| Formula | Space group | Theory | Hill shear modulus [GPa] | VRH Young's modulus [GPa] | Highest phonon frequency at q = 0 for the cell used in the calculation [cm^-1] | Formation energy referenced to the C2/m phases of PtTeSe4 and PtTeS4 [meV/atom] | Poisson's ratio νH in the Hill approximation |
|---|---|---|---|---|---|---|---|
| PtTeSe3S | P1 | rVV10 | 14.45 | 38.38 | 254.7 | 1.814 | 0.328 |